DFT results

A surface O atom (bonded to 2 Ga, and to Mo of the adsorbate; 0.2 Å above the adsorbate-free surface's top heavy atom) beside reacted MoO2Cl2 (split into ClMoO2 (on Ga and O) and Cl (on Ga)) on bare β-Ga2O3(010) (coverage 0.73 per nm²) was studied in r2SCAN+rVV10 (remark: the surface is metastable, as it has a lower form; other products may be lower), where its O-Ga bond length (min) equals 1.94 Å, its longest O–Ga bond equals 2.10 Å and its O(surface)-Mo(adsorbate) bond distance equals 1.99 Å.